Computed values

Formula & Space group & Case & Theory & Result \\
\hline
cubic ordered InSb0.75P0.25 & P-43m, #215 & - & MACE-MPA-0 (machine-learned potential) & Vickers hardness (empirical estimate) 2.701 GPa; longitudinal speed of sound in a polycrystal 3.584 km/s; transverse speed of sound in a polycrystal 1.838 km/s; elastic Debye temperature 190.1 K \\
monoclinic CaHBO3 & P21/c, #14 & under biaxial strain of -1% in the (001) plane & DFT-PBE & mean electron mass 0.52 electron masses \\
fluorite-type CoSi2 & - & 5 GPa & DFT (LDA) & lowest optical phonon at the zone centre (negative if imaginary) 358.6 cm⁻¹ \\
rokühnite (H4FeO2Cl2) & - & +1.5% biaxial (010) strain at constant perpendicular cell length & DFT-PBEsol & mean distance to the nearest neighbour 1.368 Å; shortest distance from Cl to its first shell of neighbours 2.167 Å; longest distance from Cl to its first shell of neighbours 2.167 Å \\
rhombohedral ordered Sn0.5Ge0.5S0.25Se0.75 & R-3m, #166 & under biaxial strain of +1.6% in the (0001) plane & DFT (LDA) & energy relative to the unstrained cell 3.246 meV/atom; mean in-plane stress, positive in tension 1.495 GPa \\
TaPtS3Se & - & freestanding sheet, both in-plane lattice constants changed by +2% & DFT-PBE & work function 4.90 eV \\
CrAl2B2 & Imm2 & - & DFT-PBEsol & lattice constant a 3.057 Å; lattice constant b 7.262 Å; lattice constant c 5.144 Å; density 3.710 g/cm³; mean distance to the nearest neighbour 1.962 Å \\
TiO2 (anatase) & - & uniaxial [001] strain of -2.25% & rev-vdW-DF2 & energy relative to the unstrained cell 2.243 meV/atom; uniaxial stress, positive in tension -2.766 GPa \\